Task: estimate the PBEsol result for Sn<sub>4</sub>Cu<sub>3</sub>Au (P2/m) (biaxially strained by +1% in the (001) plane).
Answer: density of states within about 0.2 eV of the Fermi level 0.328 states/eV per atom and mean in-plane stress, positive in tension 1.004 GPa